DFT results

With r²SCAN, we obtain for MoPt5 (P4/mmm) a volume of 15.3 Å³/atom. Calculations on NdAlSi₂ (P3̄m1) with LDA yield a net magnetic moment of 0.86 μB/atom. With HSE06, we obtain for hcp In (remark: doubtful: it includes the strain energy of another functional's geometry) an energy relative to the I4/mmm structure of -1.39 meV/atom. With PBEsol, we obtain for moissanite-6H (SiC) a calculated smallest direct gap of 3.025 eV. Experiment gives SiC (cubic, F-43m) a smallest direct gap of 6.0 eV (300 K). Calculations on ordered Mg₀.₂₅Cd₀.₇₅S (R3̄m) with r²SCANh yield a calculated smallest direct gap of 1.889 eV. Calculations on MgTaRu₂ (P4/mmm) with HISS+SOC yield a density of states within about 0.2 eV of the Fermi level of 0.379 states/eV per atom and a mean Fermi velocity of 6.313 10⁵ m/s. Calculations on Pt₆FeIr (P3̄m1) (lattice fixed to that of Rh₆FeIr) with BEEF-vdW yield a net magnetic moment of 0.58 μB/atom. Calculations on Y₂CuAgSe₄ (Pm) (under biaxial strain of -1.2% in the (001) plane) with MACE-MPA-0 (machine-learned potential) yield a volume of 25.0 Å³/atom. With PBEsol, we obtain for SrLiP (P6₃/mmc) (lattice fixed to that of SrLiAs) a mean distance to the nearest neighbour of 2.808 Å and a mean distance from the P site to its 3 nearest neighbours of 2.577 Å. Calculations on Sr₃SnHf₂O₉ (P4/mmm) (at 1.5 gigapascals) with r²SCAN yield a lattice constant a of 4.087 Å, a lattice constant c of 12.21 Å, a density of 7.184 g/cm³ and a mean distance to the nearest neighbour of 2.204 Å. Calculations on CoPd₂Zn (P4mm) with LDA yield a formation energy of -0.13 eV/atom. Calculations on La₃YIn₄ (P4/mmm) (uniaxially strained by +1.5% along [100]) with MACE-MPA-0 (machine-learned potential) yield a volume of 30.0 Å³/atom. With r²SCAN, we obtain for Mg₂AsN₃ (Cmc2₁) (shear strain of +3.38% between the [100] and [001] directions) an onset of strong absorption (10 per μm) of 4.591 eV, a reflectance at 589 nm of 13.92 %, a refractive index at 589 nm of 2.190, an extinction coefficient at 589 nm of 0.000, a refractive index at 193 nm of 2.591 and an extinction coefficient at 193 nm of 0.863. With r²SCAN, we obtain for Cu₃Bi (P6₃/mmc) a volume of 16.0 Å³/atom. With PET-OMat-S (machine-learned potential), we obtain for Cd₅Zn₃S₇Te (Cm) a formation energy of -0.65 eV/atom. With r²SCAN, we obtain for CrPt9Cu2 (P4/mmm) a net magnetic moment of 0.30 μB/atom. Calculations on Ni₅Ge (C2/m) with vdW-DF2 (remark: doubtful: it includes the strain energy of another functional's geometry) yield a formation energy of 0.06 eV/atom. With PBEsol, we obtain for GaB₃N₃P (Amm2) (remark: doubtful) a reflectance at 589 nm of 23.62 %, a refractive index at 589 nm of 2.426 and an extinction coefficient at 589 nm of 0.984. With PBEsol, we obtain for MnNi₃Co (I4mm) a formation energy of 0.09 eV/atom. Calculations on GdPd₂Al₃ (P6/mmm) with HSE06 yield a formation energy of -0.97 eV/atom. Calculations on Mn5Al (Cmmm) with PET-OMat-S (machine-learned potential) yield a volume of 11.4 Å³/atom. Calculations on BaSc₂FeO₆ (R3̄) with LDA yield a density of states within about 0.2 eV of the Fermi level of 0.550 states/eV per atom, a spin polarisation near the Fermi level of -100 % and a largest spin moment on one atom of 1.701 μB. With r²SCAN, we obtain for LuCoGaO4 (Cm) (at 12 GPa) a longest distance from Co to its first shell of neighbours of 2.274 Å and a change in volume of -5.874 %. Calculations on RuCu3Ti5 (I-4m2) with PBEsol yield a formation energy of 0.37 eV/atom. With PET-OMat-S (machine-learned potential), we obtain for Sc3InN4 (Pm-3m) (+2% biaxial strain in the (001) plane) an energy relative to the unstrained cell of 10.06 meV/atom and a mean in-plane stress, positive in tension of 6.468 GPa. With MACE-MPA-0 (machine-learned potential), we obtain for YLuSi₂O₇ (C2) a bulk modulus of 142 GPa. With TPSS, we obtain for AuS (P6₃/mmc) a density of states within about 0.2 eV of the Fermi level of 0.677 states/eV per atom and a mean Fermi velocity of 4.829 10⁵ m/s. With PET-OMat-S (machine-learned potential), we obtain for La₂V₂Si₃ (C2/m) a volume of 22.8 Å³/atom. Calculations on Fr₂TeCl₆ (Fm3̄m) (under biaxial strain of +0.8% in the (110) plane) with r²SCAN yield a volume of 34.2 Å³/atom. Calculations on In₃AlSbP₂As (Ima2) (under biaxial strain of +1% in the (001) plane) with PBE0 yield a calculated smallest direct gap of 1.375 eV. With r²SCAN, we obtain for CsLaPb₂O₆ (P4/mmm) a formation energy of -1.79 eV/atom. With HSE06, we obtain for Gd₃S₂F₄ (I4/mmm) (+3% strain along [001], no Poisson relaxation) a calculated band gap of 0.00 eV.